Cs2SrZn2SeS3 (Cm); GGA-PBEsol; bulk modulus 28 GPa